{"compound": "WZ aluminum arsenide", "system": "O substituting for As (O(As)), substitution level 1/24", "method": "DFT-PBEsol", "remark": "doubtful", "M_tot per cell [μB]": 0.498, "max. atomic spin moment m_s [μB]": 0.015}
{"compound": "GeSb2Te4", "system": "neutral Sb vacancy (site 2 of 2) in a sheet, 28-atom cell", "method": "DFT-PBE", "remark": "doubtful: the moment doesn't fit the electron count, so bands are partly filled on this k-mesh", "M_tot per cell [μB]": 0.774, "max. atomic spin moment m_s [μB]": 0.128}
{"compound": "hexagonal AgGeLa3S7", "space_group": "P6_3", "system": "neutral vacancy on the La sublattice (V(La)), cell size N_atoms = 24", "method": "rSCAN", "M_tot per cell [μB]": 0.998, "max. atomic spin moment m_s [μB]": 0.212}
{"compound": "hexagonal LiIO3 (lithium iodate)", "space_group": "P6_3", "system": "neutral Li-on-I antisite (Li(I)), cell size N_atoms = 30", "method": "SCAN", "M_tot per cell [μB]": 2, "max. atomic spin moment m_s [μB]": 0.210}
{"compound": "tetragonal GeO4Si", "space_group": "I-4", "system": "Al substituting for Si (Al(Si)), substitution level 1/5", "method": "rSCAN", "M_tot per cell [μB]": 1, "max. atomic spin moment m_s [μB]": 0.195}
{"compound": "ZrPtS2Se2", "system": "I substituting for S (next to 1 Pt and 2 Zr) in a sheet, 25% I", "method": "DFT-r2SCAN", "M_tot per cell [μB]": 1, "max. atomic spin moment m_s [μB]": 0.266}
{"compound": "monoclinic Ge3N8Si2Sn", "space_group": "Pm", "system": "Al substituting for Ge (Al(Ge)) (site 2 of 3), substitution level 1/6", "method": "DFT-r2SCAN", "remark": "doubtful", "M_tot per cell [μB]": 0.993}
{"compound": "tetragonal GeHfO8TiZr", "space_group": "I-4", "system": "neutral interstitial H atom (H(i)), cell size N_atoms = 24", "method": "DFT-PBE", "M_tot per cell [μB]": 1, "max. atomic spin moment m_s [μB]": 0.422}